First-principles data

Crystal; Case; Functional; Remark; dTS(Si–H) of the bond formed in the reaction [Å]; dTS(H–O) of the bond formed in the reaction [Å]; Transition-state distance of the cleaved H-H bond [Å]; dTS(Si–O) of the bond cleaved in the reaction [Å]; Minimum possible magnitude of the transition state's imaginary frequency [cm-1]; ΔZPE‡ relative to the separated reactants [eV]
SiOCH model surface of methylated a-SiO2 (2.8 Si-CH3/nm², 1.4 OH/nm²); "reaction C10H23Si* + H2 → C10H24Si + H* at a full inhibitor layer of (dimethylamino)dimethyl(octyl)silane (bound by SiMe2(nOct)(NMe2) + H* → SiC10H23* + C2H7N; 0.7 per nm²), 1.45 nm² periodic slab model"; r2SCAN+rVV10; "crowded by its periodic images; one patch of a glass that a learned potential made; the slab may have a lower form"; 1.75; 1.34; 0.91; 2.11; 925; 0.10